Computed values

gas-phase dissociative electron attachment e⁻ + AlMe2(iPr) → AlMe2 + iPr⁻; ωB97M-V//ωB97X-D3(BJ) (remark: not checked against measurements); thermodynamic energy threshold E<sub>thr</sub> at 0 K: 3.44 eV
Ga dangling bond (backed by three N) with added O near the interface of SiO2 on the polar faces of GaN, 0.6 Å from the SiO<sub>2</sub>/Ga-face GaN(0001) interface (interface 1), on the GaN side; HISS (remark: one site in one model; the site was built around H, so may be tight; a lower structure may be missing; the passivant also bonds to other atoms; not checked against measurements); binding energy of O relative to a free O atom (positive if bound), charge state 0 before and after binding: 4.02 eV; binding energy of O relative to a free O atom (positive if bound), charge state -1 before and after binding: 6.83 eV; BE w.r.t. free O atom (positive = bound, midgap E<sub>F</sub> in GaN): 3.29 eV; energy gain on capture of a neutral O atom from vacuum (Fermi level at the GaN conduction-band minimum, positive if exothermic): 6.70 eV